Calculated properties

LaCo2Al3 (P6/mmm), (20-21) surface / DFT-r2SCAN / surface energy: 1.4 J/m²
Sc4Ti2C4NBr (P-3m1) / DFT-r2SCAN / computed band gap: 0.0 eV
MgPt3 (#221) / r2SCAN+rVV10 / magnetic moment: 0.0 μB per atom
SbS2 (#12) / r2SCAN+D4 / formation energy: -0.3 eV per atom